At the r²SCAN on r²SCAN+rVV10 geometries level, a C atom (bonded to 3 H and Hf, and to Hf of the surface) of intact adsorbed HfCp2Me2 on hydroxyl-covered monoclinic HfO₂(1̄11) with OH densities of 2.3 nm⁻² (terminal) and 2.3 nm⁻² (bridging) (adsorbate coverage of 0.76 per nm²) shows a Bader charge of C (ground state) of -0.52 e, a Bader charge of C (with the core hole, counting its charge) of -1.28 e and an adsorbate's gain of Bader electrons with the core hole (which overstates the charge transfer) of 0.13.